DFT results

HfTiGa4 (space group I-4m2), In substituting for Ga (next to 6 Ga, 2 Hf and 4 Ti), 1 in 16 / GGA-PBEsol / DOS near EF (about ±0.4 eV): 0.369 states/eV per atom
MoTe2 (space group P21/m), sheet, 1 layer / PBE+D2 / DOS near EF (about ±0.2 eV): 0.259 states/eV per atom